Simulation summary

a-SiO<sub>2</sub>, surface OH number density = 4.1 per nm², etch step (*O)2SiF(OH) + HF(g) → (*O)2SiF2 + H2O(g) (HF replacing OH), reactant-state bonds at one Si centre: r(Si–F) = 1.59 Å, r(Si–O) = 1.59/1.61/1.63 Å, cell area = 1.45 nm² by transition-state theory on ωB97M-V//r2SCAN+rVV10 with a CCSD(T) cluster correction (remark: r2SCAN+rVV10 missed its lab check on barriers; one patch of a glass that a learned potential made; one site of one small amorphous model; the reference surface relaxed to a lower form; the surface is metastable, as it has a lower form) -> log10 of the rate per vacant site in s⁻¹ for barrier crossing from the gas phase, 1 Torr and 25 °C -8.3, log10 of the rate per vacant site in s⁻¹ for barrier crossing from the gas phase, 1 Torr and 250 °C -3.8, log10 of the rate per vacant site in s⁻¹ for barrier crossing from the gas phase, 1 Torr and 600 °C -1.3, log10 of the surface reaction rate constant in s⁻¹ at 25 °C, from the adsorbed state -5.4, log10 of the surface reaction rate constant in s⁻¹ at 250 °C, from the adsorbed state 2.0, log10 of the surface reaction rate constant in s⁻¹ at 600 °C, from the adsorbed state 5.9